[r2SCAN+rVV10] hydroxyl-covered monoclinic HfO2(-111) with OH densities of 2.3 nm⁻² (terminal) and 2.3 nm⁻² (bridging), surface Hf atom (bonded to 6 O, and to N of the adsorbate; 1.8 Å below the adsorbate-free surface's top heavy atom) beside intact adsorbed SiH3(NEt2), coverage = 0.76/nm2: minimum Hf–O bond length = 2.07 angstrom, length of the longest hafnium–oxygen bond = 2.29 angstrom, distance from surface Hf to the bonded N atom of the adsorbate = 2.55 angstrom